First-principles data

ZrCo2Ni4, (101) thin film, ≈11-Å-thick layer with the outermost Ni substituted by Au, indices in the ordered crystal's lattice basis; HSE06 hybrid DFT; theoretical bandgap energy: 0.00 eV
DyCo2Si2 (I4/mmm); HSE06 hybrid DFT; theoretical bandgap energy: 0.00 eV
Sn4SbAs2(101) slab (I-42m), t_film = 15.7 Å; r2SCAN meta-GGA; avg. NN distance rNN: 2.725 Å; geometric slab thickness excluding atomic radii: 14.87 Å; minimum distance between any two atoms: 2.648 Å
V3Mo2Ru (Cmmm); DFT (PBEsol) (remark: without LO-TO splitting); top zone-centre optical mode: 328 cm-1
ScGa3Al3N7 (Cm), nitrogen-site sulfur (S_N) (site 3 of 7), 1-in-21 replacement; DFT (PBEsol) (remark: doubtful: the moment doesn't fit the electron count, so bands are partly filled on this k-mesh); M_tot per cell: 0.889 μB; highest spin magnetic moment among all atomic sites: 0.074 μB
Ti2CuAl3(10-10) slab (P63/mmc), t_film = 4.4 Å; HSE06 hybrid DFT (remark: doubtful: it includes the strain energy of another functional's geometry); specific surface energy: 1.82 J/m2
Ti2Ta2NbRu5(101) slab (P4/mmm), t_film = 12.0 Å; HISS; work function Φ: 3.59 eV
ZrRu17 (C2/m), pair arrangement: intermediate; HSE06 hybrid DFT (remark: doubtful: it includes the strain energy of another functional's geometry); pair interaction energy E_int (negative values indicate attraction): -0.174 eV